DFT results

PtSnHfSe<sub>6</sub> (R3), sheet, 2L
functional: HSE06+D3(BJ)
theoretical bandgap energy: 1.6 eV

ScNi2Ga (Fm-3m), (110) surface, 6.3 Å film
functional: BEEF-vdW
remark: doubtful: it includes the strain energy of another functional's geometry
surface formation energy: 1.4 J m⁻²

rocksalt ScSe (Fm-3m), Pt at the Sc position (PtSc), 1-in-16 replacement
functional: r2SCAN+SOC
density of states within about 0.4 eV of the Fermi energy: 0.577 states/eV per atom

Ba2CaAg2S4 (C2/m), neutral Ca vacancy, 36-atom cell
functional: r2SCAN
theoretical largest energy gap near the Fermi level: 2.118 eV
theoretical HOMO-LUMO gap: 0.000 eV

NiMg<sub>2</sub>Si(10-10) surface (P6<sub>3</sub>/mmc), d<sub>slab</sub> = 3.5 Å
functional: HSE06
remark: doubtful: it includes the strain energy of another functional's geometry
surface formation energy: 1.2 J m⁻²

Sr2Au4Zn3Ga (P-4m2), neutral Zn-on-Au antisite (site 1 of 3), 30-atom cell, from the pure elements
functional: HSE06
remark: doubtful: it includes the strain energy of another functional's geometry
formation energy E<sub>f</sub>: 0.6 eV

rocksalt NpTe(110) surface, d<sub>slab</sub> = 6.5 Å
functional: PET-OMat-S (machine-learned potential)
surface formation energy: 0.8 J m⁻²

Zn<sub>2</sub>Sc (P6<sub>3</sub>/mmc)
functional: PBEsol
density of states within about 0.4 eV of the Fermi energy: 0.851 states/eV per atom